PBEsol predicts that LaNi₂P₂ [I4/mmm] has a DOS near EF (about ±0.2 eV) of 0.389 states/eV per atom.

LDA gives a two-dimensional structure of SeTeZr [P3m1] (2 layers) a DOS near EF (about ±0.2 eV) of 0.240 states/eV per atom.

r2SCAN predicts that the (111) facet of antifluorite diiridium phosphide (16.1 Å film) (remark: doubtful) has a DOS near EF (about ±0.2 eV) of 0.322 states/eV per atom.

PBEsol predicts that the (001) facet of Co₄Fe [C2/m] (15.8 Å film) has a DOS near EF (about ±0.2 eV) of 1.041 states/eV per atom, a spin polarization ratio near the Fermi energy of -64.51 % and a largest atomic spin magnetic moment of 2.466 μ_B.

r2SCAN predicts that the (11-20) facet of C₂CrMo₃N₂ [P-6m2] (7.1 Å film) (remark: doubtful) has a DOS near EF (about ±0.2 eV) of 0.550 states/eV per atom.

PBEsol predicts that the (100) facet of O₄TiV [P-42₁m] (6.8 Å film) (remark: doubtful) has a DOS near EF (about ±0.2 eV) of 0.297 states/eV per atom and a spin polarization ratio near the Fermi energy of 70.56 %.

PBE+D3(BJ) predicts that the (110) surface of Li2ZnGe [F-43m] (4.3 Å film) (remark: doubtful) has a DOS near EF (about ±0.2 eV) of 0.124 states/eV per atom.

LDA gives a two-dimensional structure of Pt₂Se₃Te [P3m1] (2 layers) a DOS near EF (about ±0.2 eV) of 0.284 states/eV per atom.

PBE predicts that NiAs-type platinum monobismuthide has a DOS near EF (about ±0.2 eV) of 0.448 states/eV per atom.

LDA gives the (010) facet of AuCuSb [Pmm2] (6.3 Å film) a DOS near EF (about ±0.2 eV) of 0.452 states/eV per atom.

optB86b-vdW predicts that CuSnO2 [P4mm] (remark: doubtful: the k-mesh, or the interpolation on it, may be too coarse) has a DOS near EF (about ±0.2 eV) of 0.457 states/eV per atom and a mean magnitude of the group velocity on the Fermi surface of 3.266 10⁵ m/s.

optB88-vdW gives the (100) facet of tin antimonide [I-4m2] (12.1 Å film) a DOS near EF (about ±0.2 eV) of 0.463 states/eV per atom.

optB88-vdW predicts that a (100) film of InBi (about 7 Å thick, with Sb for the outermost Bi) has a DOS near EF (about ±0.2 eV) of 0.586 states/eV per atom.

PBE predicts that a slab model of the (001) surface of niobium monohydride (about 8 Å thick, with F for the outermost H) has a DOS near EF (about ±0.2 eV) of 1.071 states/eV per atom.

PBE gives MoN₃W₂ [P-6m2] a DOS near EF (about ±0.2 eV) of 0.546 states/eV per atom.

PBE gives the (001) facet of MnP-type chromium phosphide (8.9 Å film) (remark: doubtful) a DOS near EF (about ±0.2 eV) of 0.749 states/eV per atom, a spin polarization ratio near the Fermi energy of -5.02 % and a largest atomic spin magnetic moment of 1.686 μ_B.